Compound; System; Theory; Remark; Result
intermediate in the gas-phase reaction Ir(CH2CHCH2)(CO)3 + SiH4 → Ir(SiH3)(CO)3 + CH3CHCH2; singlet, Ir–C not yet broken, Ir–Si already formed, no other reacting bond present; ωB97X-D3(BJ); -; "Ir-C distance (bond that the reaction breaks) 2.17 Å; Ir-C Mayer bond order (bond that the reaction breaks) 0.78; H-Si distance (bond that the reaction breaks) 2.59 Å; H-Si Mayer bond order (bond that the reaction breaks) 0.11; Ir-Si distance (bond that the reaction forms) 2.40 Å; Ir-Si Mayer bond order (bond that the reaction forms) 0.75"
an intermediate of the gas-phase ligand exchange Ir(C2H4)2Cp + AlCl3 → Ir(C2H4)2Cl + AlCpCl2; singlet, with both the old and the new bonds; ωB97X-D3(BJ); -; "Ir-C distance (bond that the reaction breaks) 2.34 Å; Ir-C Mayer bond order (bond that the reaction breaks) 0.68; Al-Cl distance (bond that the reaction breaks) 2.20 Å; Al-Cl Mayer bond order (bond that the reaction breaks) 0.81; Ir-Cl distance (bond that the reaction forms) 2.42 Å; Ir-Cl Mayer bond order (bond that the reaction forms) 0.41"
product complex of the gas-phase protolysis IrCp(CO)2 + HI → IrI(CO)2 + CpH; singlet spin state; ωB97X-D3(BJ); -; "Ir-C distance (bond that the reaction breaks) 2.16 Å; Ir-C Mayer bond order (bond that the reaction breaks) 2.26; H-I distance (bond that the reaction breaks) 2.96 Å; H-I Mayer bond order (bond that the reaction breaks) 0.00; Ir-I distance (bond that the reaction forms) 2.67 Å; Ir-I Mayer bond order (bond that the reaction forms) 0.70"
product complex of the gas-phase protolysis IrCp(CO)2 + N2H4 → Ir(NH2NH)(CO)2 + CpH; singlet spin state; ωB97X-D3(BJ); -; "Ir-C distance (bond that the reaction breaks) 2.22 Å; Ir-C Mayer bond order (bond that the reaction breaks) 1.12; H-N distance (bond that the reaction breaks) 4.71 Å; H-N Mayer bond order (bond that the reaction breaks) 0.00; Ir-N distance (bond that the reaction forms) 1.98 Å; Ir-N Mayer bond order (bond that the reaction forms) 0.81"
gaseous IrMe2⁻; singlet, anion of: dimethyliridium; ωB97X-D3(BJ); a ground state's spin is unsure; "Ir-C distance (center to ligand) 1.973 Å; C-Ir-C angle 121 degrees"
gaseous IrMeF; name: fluoro(methyl)iridium; ωB97X-D3(BJ); a ground state's spin is unsure; "Ir-C distance 1.897 Å; Ir-F distance 1.883 Å; C-Ir-F angle 140 degrees"
gas-phase protolysis Ir(MeCp)(chd) + CH3OH → Ir(CH3O)(chd) + MeCpH; MeCpH: 1-methylcyclopentadiene, chd: 1,3-cyclohexadiene; ωB97X-D3(BJ); -; "Ir-C distance (reacting bond in the first reactant) 2.18 Å; Ir-C Mayer bond order (reacting bond in the first reactant) 2.12; Hirshfeld charge on the Ir in the first reactant 0.15 e; H-O distance (reacting bond in the second reactant) 0.96 Å; H-O Mayer bond order (reacting bond in the second reactant) 0.98"
intermediate in the gas-phase formation of IrH(CO)3 and AlH2(CH2CHCH2) from Ir(CH2CHCH2)(CO)3 and AlH3 via ligand exchange; on the singlet surface but off the reaction path, with the old bonds as well as the new; ωB97X-D3(BJ); -; "Ir-C distance (bond that the reaction breaks) 2.18 Å; Ir-C Mayer bond order (bond that the reaction breaks) 1.16; Al-H distance (bond that the reaction breaks) 1.90 Å; Al-H Mayer bond order (bond that the reaction breaks) 0.22; Ir-H distance (bond that the reaction forms) 1.65 Å; Ir-H Mayer bond order (bond that the reaction forms) 0.60"
the transition state of the gas-phase protolysis Ir(EtCp)(cod) + HCl → Ir(cod)Cl + EtCpH; "singlet path; EtCpH: 1-ethylcyclopentadiene, cod: 1,5-cyclooctadiene"; ωB97X-D3(BJ); -; "Ir-C distance (breaking bond) 2.20 Å; Ir-C Mayer bond order (breaking bond) 1.83; H-Cl distance (breaking bond) 1.95 Å; H-Cl Mayer bond order (breaking bond) 0.27; Ir-Cl distance (forming bond) 3.50 Å; Ir-Cl Mayer bond order (forming bond) 0.18"
the gas-phase protolysis Ir(EtCp)(cod) + HCOOH → Ir(HCOO)(cod) + EtCpH; EtCpH: 1-ethylcyclopentadiene, cod: 1,5-cyclooctadiene; ωB97X-D3(BJ); -; "Ir-C distance (reacting bond in the first reactant) 2.21 Å; Ir-C Mayer bond order (reacting bond in the first reactant) 1.95; Hirshfeld charge on the Ir in the first reactant 0.19 e; H-O distance (reacting bond in the second reactant) 0.97 Å; H-O Mayer bond order (reacting bond in the second reactant) 0.95"
gaseous Ir(C5Me5)⁻; quartet, anion of: (pentamethylcyclopentadienyl)iridium; ωB97X-D3(BJ); -; Ir-C distance (center to ligand) 2.239 Å
gas-phase protolysis Ir(EtCp)(cod) + CH3OH → Ir(CH3O)(cod) + EtCpH; EtCpH: 1-ethylcyclopentadiene, cod: 1,5-cyclooctadiene; ωB97X-D3(BJ); -; "Ir-C distance (reacting bond in the first reactant) 2.21 Å; Ir-C Mayer bond order (reacting bond in the first reactant) 1.95; Hirshfeld charge on the Ir in the first reactant 0.19 e; H-O distance (reacting bond in the second reactant) 0.96 Å; H-O Mayer bond order (reacting bond in the second reactant) 0.98"